Simulation summary

Formula; Case; Functional; Average length of the stretching bonds [Å]
Si(100)-(2×1) surface made up of H–Si–Si–NH2 dimers with all NH2 groups on one side of the row; band of the symmetric N-H stretch of NH2 bonded to Si (4 modes per cell), supercell cross-section 1.2 nm²; PBEsol; 1.024
(101)-oriented alpha-cristobalite SiO2 with 4.9 Q3 Si-OH surface sites per nm²; "band of the antisymmetric N-C stretch of CH3 bonded to N (mixed with the rock of CH3 bonded to N; the higher in wavenumber of 2 such; one mode per cell) at the reacting site before the step O-Hf(C5H5)(NMe2)2* → O-HfH(C5H5)(NMe2)* + MeN=CH2 (earlier: HfCp(NMe2)3 binds at O-H and loses NMe2 as HNMe2), supercell cross-section 1.6 nm²"; PBEsol; 1.445